First-principles data

compound & theory & valence band offset (CuAlSe2 relative to SiO2) [eV] & conduction band offset (CuAlSe2 relative to SiO2) [eV] \\
\hline
film of CuAlSe2(101) (I-42d) on SiO2(100) (P41212) & r2SCAN+rVV10 with HSE06 band edges & 3.62 & -1.63 \\